First-principles data

[GGA-PBEsol] RbSb (P21/c), Si substituting for Sb (8-fold site), 1 in 16: total magnetization of the cell = 1 Bohr magnetons, largest local spin magnetic moment μ_spin = 0.234 Bohr magnetons
[GGA-PBEsol] ilmenite TiMgO3, copper substitutional on titanium, 25% Cu doping: total magnetization of the cell = 1 Bohr magnetons, largest local spin magnetic moment μ_spin = 0.429 Bohr magnetons
[r2SCAN+rVV10] VBiZn2O6 (P-1), germanium substitutional on bismuth, 1/4 substitution: total magnetization of the cell = 1 Bohr magnetons, largest local spin magnetic moment μ_spin = 0.167 Bohr magnetons
[r²SCAN] ZrGeO4 (I41/a), lithium substitutional on zirconium, 1/8 substitution: total magnetization of the cell = 3 Bohr magnetons, largest local spin magnetic moment μ_spin = 0.357 Bohr magnetons
[GGA-PBEsol] natrochalcite-type NaH3Co2Mo2O10, fluorine substitutional on oxygen (next to 1 Mo), 1/20 substitution (remark: doubtful: the cell isn't fully relaxed): total magnetization of the cell = 11 Bohr magnetons, largest local spin magnetic moment μ_spin = 2.415 Bohr magnetons
[r2SCAN+D3(BJ)-ATM] ZrBa2GeO6 (Fm-3m), neutral zirconium vacancy defect, 40 atoms/cell (remark: doubtful: the moment doesn't fit the electron count, so bands are partly filled on this k-mesh): total magnetization of the cell = 3.333 Bohr magnetons, largest local spin magnetic moment μ_spin = 0.315 Bohr magnetons
[GGA-PBEsol] B-V2O5 (C2/c), selenium substitutional on vanadium, 1/8 substitution (remark: doubtful): total magnetization of the cell = 0.325 Bohr magnetons, largest local spin magnetic moment μ_spin = 0.035 Bohr magnetons
[GGA-PBEsol] Ti4RhCo (P4/mmm), neutral Rh vacancy, 24-atom cell (remark: doubtful): total magnetization of the cell = 0.751 Bohr magnetons
[r2SCAN+rVV10] spinel Ni2GeO4, rhodium substitutional on germanium, 1/4 substitution: total magnetization of the cell = 15 Bohr magnetons, largest local spin magnetic moment μ_spin = 1.640 Bohr magnetons
[r²SCAN] BiO2 (P-1), chromium substitutional on bismuth (6-fold site), 1/12 substitution: total magnetization of the cell = 1 Bohr magnetons
[GGA-PBEsol] AlIn2ScN4 (R-3m), neutral indium vacancy defect, 32 atoms/cell (remark: doubtful: the moment doesn't fit the electron count, so bands are partly filled on this k-mesh): total magnetization of the cell = 1.68 Bohr magnetons, largest local spin magnetic moment μ_spin = 0.157 Bohr magnetons
[GGA-PBEsol] Fr2KYBr6 (Fm-3m), neutral Y-on-K antisite, 40-atom cell (remark: doubtful: the moment doesn't fit the electron count, so bands are partly filled on this k-mesh): total magnetization of the cell = 1.755 Bohr magnetons, largest local spin magnetic moment μ_spin = 0.580 Bohr magnetons
[LDA] Ga2Al2PAs3 (Pmm2), neutral H interstitial, 32-atom cell (remark: doubtful: the moment doesn't fit the electron count, so bands are partly filled on this k-mesh): total magnetization of the cell = 0.668 Bohr magnetons, largest local spin magnetic moment μ_spin = 0.086 Bohr magnetons
[rMS-RPBEl] Zn5HgMg2S8 (P3m1), antimony substitutional on sulfur (site 3 of 8), 1/24 substitution (remark: doubtful: the moment doesn't fit the electron count, so bands are partly filled on this k-mesh): total magnetization of the cell = 0.740 Bohr magnetons, largest local spin magnetic moment μ_spin = 0.172 Bohr magnetons
[HSE] InAl3P2As2 (P-4m2), Si substituting for Al (next to 2 As and 2 P), 1 in 12 (remark: doubtful: the k-mesh, or the interpolation on it, may be too coarse): total magnetization of the cell = 0.500 Bohr magnetons, largest local spin magnetic moment μ_spin = 0.058 Bohr magnetons
[GGA-PBEsol] ZnLi2GeS4 (Pc), bismuth substitutional on germanium, 1/4 substitution: total magnetization of the cell = 1 Bohr magnetons, largest local spin magnetic moment μ_spin = 0.155 Bohr magnetons